DFT results

With PBE+D3, we obtain for Ge substituting for B (site 2 of 2) in Al2BAs3 [P3m1] (1 in 6) a calculated gap between filled and empty levels of 0.000 eV.
With PW91, we obtain for the (10-10) surface of MgNi2O3 [P-3m1] (5.1 Å film) a largest spin moment on one atom of 0.816 μB.
Calculations on RbRu2Ge2 [Fddd] with optB88-vdW (remark: doubtful: it includes the strain energy of another functional's geometry) yield a formation energy of -0.06 eV per atom.
Calculations on the (110) surface of Cd₂ZnTe₃ [Cmc2₁] (4.4 Å slab) with RPBE yield a calculated smallest direct gap of 2.779 eV.
Calculations on NbWSe2Te2 [P-6m2] with vdW-DF-cx (remark: doubtful) yield a density of states within about 0.4 eV of the Fermi level of 0.504 states/eV per atom.
Calculations on an isolated sheet of ordered Sn₀.₅Si₀.₂₅Ge₀.₂₅Se₂ with DFT-PBE yield an electron affinity of 5.57 eV.
Calculations on a phosphorus-on-oxygen substitution (next to 3 Sn) in ZrSnO₄ [P3̄m1] (site fraction 1/16) with SevenNet-l3i5+D3(BJ) (machine-learned potential) yield a substitution energy of 3.78 eV.
Calculations on ordered MgS₀.₅Se₀.₅ [P4̄m2] with r2SCANh+D4 yield a calculated widest gap near the Fermi level of 4.031 eV and a calculated gap between filled and empty levels of 4.031 eV.
In experiments on MnS (α, Fm-3m), the ordered moment is 5 μB (for Mn, low temperature, neutron diffraction). Calculations on MnS [R-3m] with DFT-r2SCAN yield a largest spin moment on one atom of 4.165 μB.
In experiments on ZnSe (cubic, F-43m), the electron affinity is 4.09 eV. Calculations on the (101̄0) surface of wurtzite ZnSe [P6₃mc] (13.8 Å slab) with WC yield an electron affinity of 4.06 eV.
With MACE-MPA-0+D3(BJ) (machine-learned potential), we obtain for ZrSn₂S₃Se₃ [Cm] a volume of 24.1 Å³ per atom.
Calculations on a phosphorus-on-oxygen substitution (next to 3 Cd and 3 Mg) in Mg₂CdO₃ [P3̄m1] (site fraction 1/12) with DFT-PBEsol (remark: doubtful) yield a net spin moment of the cell of 0.366 μB and a largest spin moment on one atom of 0.103 μB.
Calculations on the (11-20) surface of CuPt-ordered In2AsSb [R3m] (8.9 Å film) with DFT-PBEsol yield a mean distance to the nearest neighbour of 2.675 Å, a distance between the film's outermost nuclei of 7.666 Å and a shortest distance between two atoms of 2.623 Å.
Calculations on Ca3Pb [Pm-3m] with DFT-PBEsol yield a density of 4.364 g/cm³, a mean distance to the nearest neighbour of 3.532 Å, a lattice constant a of 4.995 Å, a mean distance from Ca to its 12 nearest neighbours of 3.532 Å and a mean distance from Pb to its 12 nearest neighbours of 3.532 Å.
With DFT-PBEsol, we obtain for a hafnium-on-tantalum substitution in Ta₂O₅ [Pmmn] (dopant: Hf, 25%) a lattice constant a of 3.875 Å, a lattice constant b of 13.15 Å, a lattice constant c of 3.890 Å, a mean distance from the doped site to its 6 nearest neighbours of 2.061 Å and a change in volume per atom of 2.485 %.
With PBE+D3(BJ), we obtain for Br substituting for Se in NbWS2Se2 [P-6m2] (12.5% Br) (remark: doubtful) a density of states within about 0.4 eV of the Fermi level of 0.297 states/eV per atom.
Calculations on a neutral antimony monovacancy (site 2 of 3) in Al₆PAs₂Sb₃ [P3m1] (simulation box of 48 atoms) with DFT-r2SCAN (remark: doubtful) yield a net spin moment of the cell of 1.028 μB.
Calculations on the (100) surface of PdNiGeSi [Pmn2₁] (6.9 Å slab) with BLYP yield a work function of 4.10 eV.
With DFT-PBE, we obtain for the (100) surface of TiAl3-type Pd₃In (4.1 Å slab) a density of states within about 0.2 eV of the Fermi level of 0.604 states/eV per atom.
With HSE06@PBE, we obtain for CdSnI₂Br₂ [C2/m] a calculated band gap of 2.41 eV.
With DFT-PBEsol, we obtain for a gallium-on-silicon substitution in Si₄C₃Ge [P4̄3m] (site fraction 1/32) a density of states within about 0.4 eV of the Fermi level of 0.153 states/eV per atom.
With DFT-r2SCAN, we obtain for an isolated sheet of CdI2-type HfS₂ (N = 3 layers) an ionization energy of 6.64 eV.
With SevenNet-0 (machine-learned potential), we obtain for the (110) surface of chalcopyrite MgSnAs₂ (10.8 Å slab) a surface energy of 0.48 J/m².
With PW91, we obtain for an isolated sheet of beta-Nb₃Br₈ (N = 3 layers) a work function of 4.23 eV.